monoclinic C4OS5 (Pc, No. 7), P = 2 GPa
functional: vdW-DF-cx
conduction-band effective mass: 1.51 m_0

triclinic ZnAg2SiTe3S (P1, No. 1)
functional: PBEsol+D3
conduction-band effective mass: 0.10 m_0